Calculated properties

Task: estimate the r²SCAN result for Y3CuGeS7 in P6_3.
Answer: electronic permittivity 7.06, ionic permittivity 8.16, refractive index 2.66, birefringence 0.039, reflectance below the gap 0.205 and electronic polarisability 39.2 Å³ per formula unit

Task: estimate the r2SCAN+rVV10 result for SnTeSe in C2/m (T = 300 K).
Answer: frequency below which heat is carried (50%) 41 cm-1 and frequency below which heat is carried (90%) 88 cm-1